tetragonal Ru2CuAl3 in P4/nmm by SevenNet-l3i5 (machine-learned potential) => lowest optical phonon at the zone centre (negative if imaginary) 86.96 cm⁻¹